DFT results

Compound	Space group	Case	Method	Remark	Result
rhombohedral GeGa2Te4	#166	at a pressure of 4.5 GPa	rev-vdW-DF2	-	density of states within about 0.2 eV of the Fermi level 0.525 states/eV per atom
tetragonal Ca2CuO2Cl2	#139	-	LDA	-	density of states within about 0.2 eV of the Fermi level 0.129 states/eV per atom
monoclinic AuGaTe2 (gold gallium telluride)	#12	-	PBE	-	density of states within about 0.2 eV of the Fermi level 0.520 states/eV per atom; mean Fermi velocity 7.973 10⁵ m/s
AuGaSTe	Fmmm	on the lattice of InGaSTe	optB88-vdW	-	density of states within about 0.2 eV of the Fermi level 1.130 states/eV per atom
ZrSnS2Se2	-	nanosheet	WC	-	density of states within about 0.2 eV of the Fermi level 0.162 states/eV per atom
cubic Ag-Cu-Al compound AgCu2Al	#216	in the unit cell of AgCu2Sn	r2SCAN	-	density of states within about 0.2 eV of the Fermi level 0.280 states/eV per atom; mean Fermi velocity 12.48 10⁵ m/s
orthorhombic VWSi4 (vanadium tungsten silicide)	#65	uniaxial [100] strain of +1%, laterally clamped	LDA	-	density of states within about 0.2 eV of the Fermi level 0.328 states/eV per atom
Si3GeSn2	Imm2	+3% uniaxial strain along [010]	PBEsol	-	density of states within about 0.2 eV of the Fermi level 0.142 states/eV per atom; energy relative to the unstrained cell 5.925 meV/atom; uniaxial stress, positive in tension 2.348 GPa
orthorhombic TaHf2NbGe4 (tantalum hafnium niobium germanide)	#47	(001) plane strained biaxially by +2.4%, remaining dimensions unchanged	PBEsol	-	density of states within about 0.2 eV of the Fermi level 0.512 states/eV per atom; energy relative to the unstrained cell 17.29 meV/atom; mean in-plane stress, positive in tension 6.575 GPa
rhombohedral In2GaAlSe6 (indium gallium aluminum selenide)	#146	uniaxial [0001] strain of +1.5%	PBE	doubtful	density of states within about 0.2 eV of the Fermi level 0.014 states/eV per atom
TaNb4N5	Cm	+1.5% biaxial strain in the (001) plane	r2SCAN	-	density of states within about 0.2 eV of the Fermi level 0.063 states/eV per atom; energy relative to the unstrained cell 10.53 meV/atom; mean in-plane stress, positive in tension 10.26 GPa
CsCl-type LiAg	-	uniaxial [110] strain of +1%	r2SCAN+D4	-	density of states within about 0.2 eV of the Fermi level 0.274 states/eV per atom; energy relative to the unstrained cell 0.214 meV/atom; uniaxial stress, positive in tension 0.464 GPa
Al4NbRu5	P4/m	+3% shear strain between [110] and [001]	LDA	-	density of states within about 0.2 eV of the Fermi level 0.571 states/eV per atom
orthorhombic Pt-Ni compound Pt5Ni3	#35	-	PBE	-	density of states within about 0.2 eV of the Fermi level 1.581 states/eV per atom; spin polarisation near the Fermi level -51.06 %; largest spin moment on one atom 0.871 μB
NdVO3	Pm-3m	at 1.5 GPa	r2SCAN+rVV10	-	density of states within about 0.2 eV of the Fermi level 1.431 states/eV per atom; spin polarisation near the Fermi level 99.51 %; largest spin moment on one atom 3.086 μB
HfTi2N3	I4/mmm	+1.2% biaxial strain in the (100) plane	PBE	-	density of states within about 0.2 eV of the Fermi level 0.385 states/eV per atom; energy relative to the unstrained cell 4.665 meV/atom; mean in-plane stress, positive in tension 5.994 GPa